DFT-r2SCAN run on MgFe3Si2O8 (space group C2/m) finished: net magnetization = 0.00 μ_B/atom
revPBE run on CrNbVN3 (space group P-62c) finished: net magnetization = 0.22 μ_B/atom